First-principles data

| Formula | Symmetry | System | Functional | Remark | Isotropic ¹¹⁵In hyperfine coupling a [MHz] | Axial ¹¹⁵In hyperfine coupling b (A∥ = a + 2b) [MHz] |
|---|---|---|---|---|---|---|
| Ga1 In1 O4 Zn1 | P2/m, no. 10 | zinc-on-gallium antisite defect, Ga and Zn ordered in rows, charge +1, spin 1, about Cs symmetry, nucleus: In with 6 O at 2.14 to 2.24 Å, 3.28 Å from the atom with the most spin, mean of 2 alike | DD-PBE0 on HSE06 geometries | the isotropic part lacks core polarization | -12.3 | 0.22 |
| c-In$_2$O$_3$ | - | germanium-nitrogen pair (Ge$_\text{In}$–N$_\text{O}$), charge +3, spin 1/2, on the In site with 6 O at a mean 2.19 Å, about C1 symmetry, nucleus: In with 5 O at 2.09 to 2.17 Å, 3.03 Å from the atom with the most spin | PBEsol on HSE06 geometries | the isotropic part lacks core polarization | -10.4 | 2.23 |